Simulation summary

Within r2SCAN on HSE06 geometries, an Ir-for-Ga substitution in wurtzite gallium(III) nitride (charge state +1, total spin 1/2, point group approx. Cs) is found to have a total gallium spin population of 0.06 electrons, a total iridium spin population of 0.55 electrons and a total nitrogen spin population of 0.39 electrons.

magnesium at the Σ3 (111) coherent twin boundary with a [1-10] tilt axis in fcc aluminum (Al-site substitution, solute areal density 7.24 nm⁻²) was studied in r2SCAN + Landauer transport (remark: this method missed its lab check on pure metals' clean boundaries; the solute hardly binds there; the solute's site lies off the boundary plane; may not be converged), where its excess specific resistance relative to the clean boundary equals 0.067 fΩ m², its RA product equals 0.202 fΩ m², its ⟨R⟩, average electron reflection probability equals 22.0 % and its area-normalized Landauer conductance equals 1.089 ×10¹⁵ S/m².

Within r2SCAN ΔSCF on r2SCAN+rVV10 geometries, a surface Pd atom (bonded to H and 9 Pd, and to B of the adsorbate; 0.1 Å above the adsorbate-free surface's top heavy atom; one of 2 alike) beside reacted B2H6 (split into B2H5 (on Pd) and H (on Pd)) on bare Pd(111) slab (adsorbed at a surface density of 0.95 × 10¹⁴ per cm²) (remark: its lab check passed, but had no case like this; other products may be lower) is found to have a BE(Pd 3d5/2) relative to the Fermi edge with single-line experimental calibration of 335.66 eV, a Pd 3d5/2 BE shift from the substrate signal of 0.58 eV, an initial-state contribution to the Pd 3d5/2 core-level shift relative to the substrate peak of 0.44 eV and a Pd 3d5/2 XPS shift due to final-state effects, measured from the substrate's own peak of 0.14 eV.

Within PBEsol on HSE06 geometries, a N-for-O substitution next to a N-for-O substitution in IGZO (InGaZnO4) [P2/m] (Ga and Zn ordered in rows, charge -1, spin 1/2, on the O site with 2 Ga and 2 Zn at a mean 2.03 Å and the O site with 2 Ga and 2 Zn at a mean 2.03 Å, about C1 symmetry, nucleus: Ga with 4 O at 1.87 to 2.19 Å and 1 N at 1.91 Å, 1.91 Å from the atom with the most spin) (remark: the isotropic part lacks core polarization) is found to have a Fermi contact term for ⁶⁹Ga of -113 MHz and an axial hyperfine coupling constant b of ⁶⁹Ga (with A∥ = a + 2b) of 1.38 MHz.